DFT results

ordered CsI0.375Br0.625 (R-3m) by r2SCAN+rVV10 -> minimum Cs–Br interatomic distance 3.61 Å, minimum Cs–I interatomic distance 3.79 Å
FeCoPd4 (C2/m) by r2SCAN -> minimum Co–Pd interatomic distance 2.66 Å, minimum Fe–Pd interatomic distance 2.66 Å